Calculated properties

Crystal & Symmetry & Method & Result \\
\hline
tetragonal IrMg$_2$ & I4/mmm, no. 139 & r2SCAN & formation energy -0.35 eV per atom \\
orthorhombic Co$_5$IrNb$_2$ & Amm2, no. 38 & r2SCAN & net magnetic moment 0.00 μB per atom \\
monoclinic BaGa$_2$Pd$_2$ & P2$_1$/c, no. 14 & r2SCAN & mean Bader basin volume (Ba) 28.1 Å³; mean Bader basin volume (Pd) 23.7 Å³; mean Bader basin volume (Ga) 19.6 Å³ \\
triclinic Br$_4$K & P$\bar{1}$, no. 2 & r2SCAN+rVV10 & mean Bader basin volume (K) 21.6 Å³; mean Bader basin volume (Br) 36.2 Å³ \\
tetragonal MgNb$_5$O$_8$ & P4/m, no. 83 & r2SCAN & reflectance (450 nm) 40 %; reflectance (550 nm) 41 %; reflectance (633 nm) 35 %; reflectance (650 nm) 35 % \\
PrFe4P12 & Im-3 & r2SCAN & interband ε2 (0.5 eV) 16; interband ε2 (0.75 eV) 4.9; interband ε2 (1 eV) 3.7; interband ε2 (1.25 eV) 1.7; interband ε2 (1.5 eV) 2.9; interband ε2 (2 eV) 14 \\
rhombohedral Ag$_6$Ga & R$\bar{3}$m, no. 166 & r2SCAN & permittivity at 633 nm (ε1) -16; permittivity at 633 nm (ε2) 4.7 \\
hexagonal AlTe (aluminum monotelluride) & P6$_3$/mmc, no. 194 & GW (G0W0 from r2SCAN) & calculated least direct gap 2.94 eV; quasiparticle weight at valence top 0.78; quasiparticle weight at conduction bottom 0.79; calculated band gap with spin-orbit coupling 1.87 eV; calculated least direct gap with spin-orbit coupling 2.88 eV \\